optB88-vdW//rev-vdW-DF2 gives the reaction Ru(chd)(CO)3* → Ru(cyclo[CH2CHCHCHCHCH])(CO)3* + H* on Ru(0001) precovered with 7.5 O per nm² (1.59 nm² cell, chd: 1,3-cyclohexadiene) (remark: the same calculation in rev-vdW-DF2 missed its lab check on clean surfaces' barriers) an energy barrier for the surface reaction from the adsorbed initial state of 1.21 eV, a transition-state energy referenced to the vapor-phase reactant of -1.22 eV and a ΔΔE_TS (covered − clean, each vs. gas phase) of 1.64 eV. r²SCAN+rVV10//rev-vdW-DF2 gives the elementary step CCHCHCHCHC* + * → CHCHCHC* + CHC* on Mo(110) (remark: the same calculation in rev-vdW-DF2 missed its lab check) an energy barrier for the surface reaction from the adsorbed initial state of 0.49 eV. r²SCAN+rVV10//rev-vdW-DF2 gives the elementary step CHC(O)O* + * → CO2* + CH* on Rh(211) (remark: the same calculation in rev-vdW-DF2 missed its lab check; the slab's lower magnetic state isn't used) an energy barrier for the surface reaction from the adsorbed initial state of 0.69 eV. r²SCAN+rVV10//rev-vdW-DF2 predicts that the elementary step CHNH* + * → CH* + NH* on Ir(111) (remark: the same calculation in rev-vdW-DF2 missed its lab check) has an energy barrier for the surface reaction from the adsorbed initial state of 1.42 eV. r²SCAN+rVV10//rev-vdW-DF2 gives the reaction Mo((CH3)3CN)2(N(CH3)2)N* → Mo((CH3)3CN)2(N(CH3)2)* + N* on Mo/N-terminated β-Mo2N(001) (remark: the same calculation in rev-vdW-DF2 missed its lab check; the program warned about an electronic state) an energy barrier for the surface reaction from the adsorbed initial state of 1.02 eV. optB88-vdW//rev-vdW-DF2 gives the reaction Rh(C2H5)Cl2* → RhCl2* + C2H5* on Al/Rh-terminated RhAl(110) (remark: the same calculation in rev-vdW-DF2 missed its lab check) an energy barrier for the surface reaction from the adsorbed initial state of 0.90 eV. optB88-vdW//rev-vdW-DF2 gives *SiIN(CH3)2 → *N(CH3)2 + *SiI on the Si-terminated (111) facet of C54-TiSi2 (remark: the same calculation in rev-vdW-DF2 missed its lab check) an energy barrier for the surface reaction from the adsorbed initial state of 0.57 eV. RPBE//rev-vdW-DF2 predicts that the reaction CH3CH* → CH3C* + H* on Si-terminated ZrSi2(021) (axes c < a < b) has an energy barrier for the surface reaction from the adsorbed initial state of 0.85 eV.